First-principles data

Calculations on slip by 1/2[1-11] on (110) in AlNi (#221) (ε∥ = −2% (biaxial, in-plane, tension positive)) with RPBE on r²SCAN geometries (remark: not checked against measurements) yield a unstable stacking fault energy (relaxed only along the normal) of 779 mJ/m² and a fault energy after the whole slip (relaxed only along the normal) of 660 mJ/m².
Calculations on slip by [010] on (001) in GePt (#62) (cut between planes with d = 1.07 Å, axes chosen so that c > a > b) with r²SCAN (remark: not checked against measurements) yield a unstable stacking fault energy (relaxed only along the normal) of 1362 mJ/m², a fraction of the slip at the energy's maximum (relaxed only along the normal) of 0.5 and a greatest restoring stress (relaxed only along the normal) of 13.72 GPa.
With r²SCAN, we obtain for slip by 1/3[-12-10] on (10-10) in BeO (#186) (interlayer distance across the slip plane: 1.55 Å) (remark: not checked against measurements) a unstable stacking fault energy (also relaxed sideways) of 2467 mJ/m² and a fraction of the slip at the energy's maximum (also relaxed sideways) of 0.5.
Calculations on slip by [100] on (011) in In (#139) with RPBE on r²SCAN geometries (remark: not checked against measurements) yield a unstable stacking fault energy (relaxed only along the normal) of 58.6 mJ/m².
With r²SCAN, we obtain for slip by 1/3[-12-10] on (10-10) in Ru (#194) (ε∥ = −2% (biaxial, in-plane, tension positive)) (remark: not checked against measurements) a unstable stacking fault energy (also relaxed sideways) of 1059 mJ/m² and a fraction of the slip at the energy's maximum (also relaxed sideways) of 0.63.
With r²SCAN, we obtain for slip by [001] on (110) in AlIr (#221) (2% in-plane biaxial tension (strain)) (remark: not checked against measurements) a unstable stacking fault energy (relaxed only along the normal) of 2004 mJ/m², a fraction of the slip at the energy's maximum (relaxed only along the normal) of 0.5 and a greatest restoring stress (relaxed only along the normal) of 20.77 GPa.
Calculations on slip by 1/2[1-10] on (111) in AsGa (#216) (glide-set plane) with LDA on r²SCAN geometries (remark: not checked against measurements) yield a unstable stacking fault energy (relaxed only along the normal) of 3509 mJ/m².
With r²SCAN, we obtain for slip by 1/2[1-11] on (110) in Nb (Im-3m) (under 2% tensile biaxial strain in the plane) (remark: not checked against measurements) a unstable stacking fault energy (relaxed only along the normal) of 730 mJ/m², a fraction of the slip at the energy's maximum (relaxed only along the normal) of 0.5 and a greatest restoring stress (relaxed only along the normal) of 8.34 GPa.
With LDA on r²SCAN geometries, we obtain for slip by 1/3[-12-10] on (10-11) in Hf (P63/mmc) (remark: not checked against measurements) a unstable stacking fault energy (also relaxed sideways) of 781 mJ/m².
Calculations on slip by [010] on (101) in Ni2Si (#62) (cut between planes with d = 0.77 Å, axes chosen so that c > a > b) with r²SCAN (remark: not checked against measurements) yield a unstable stacking fault energy (also relaxed sideways) of 717 mJ/m² and a fraction of the slip at the energy's maximum (also relaxed sideways) of 0.43.
Calculations on slip by 1/2[1-10] on (111) in CoSi2 (Fm-3m) (between atomic planes 0.77 Å apart, between its closer planes) with LDA on r²SCAN geometries (remark: not checked against measurements) yield a unstable stacking fault energy (relaxed only along the normal) of 3275 mJ/m².
With HSE06 on r²SCAN geometries, we obtain for slip by 1/2[1-10] on (111) in AlAs (F-43m) (in the shuffle set, with 10×10²⁰ free holes per cm³) (remark: not checked against measurements) a unstable stacking fault energy (relaxed only along the normal) of 1144 mJ/m².
Calculations on slip by 1/2[1-10] on (111) in GaSb (F-43m) (in the shuffle set, with 2×10²⁰ free electrons per cm³) with HSE06 on r²SCAN geometries (remark: not checked against measurements; the cell has little or no gap) yield a unstable stacking fault energy (relaxed only along the normal) of 1030 mJ/m².
Calculations on slip by [001] on (110) in CuZn (Pm-3m) with PBEsol on r²SCAN geometries (remark: not checked against measurements) yield a unstable stacking fault energy (also relaxed sideways) of 424 mJ/m².
With r²SCAN, we obtain for slip by 1/6[11-2] on (111) in AsB (#216) (twinning GSFE path, glide set, starting from a crystal with an intrinsic stacking fault on the adjacent plane) (remark: not checked against measurements) a unstable stacking fault energy (relaxed only along the normal, relative to the perfect crystal) of 2517 mJ/m², a fraction of the slip at the energy's maximum (relaxed only along the normal) of 0.5, a greatest restoring stress (relaxed only along the normal) of 42.77 GPa and a fault energy after the whole slip (relaxed only along the normal, relative to the perfect crystal) of 37.2 mJ/m².
With r²SCAN, we obtain for slip by 1/3[2-1-10] on (0001) in SZn (#186) (slip between the widely spaced atomic planes (shuffle)) (remark: not checked against measurements) a unstable stacking fault energy (relaxed only along the normal) of 977 mJ/m², a fraction of the slip at the energy's maximum (relaxed only along the normal) of 0.5 and a greatest restoring stress (relaxed only along the normal) of 8.63 GPa.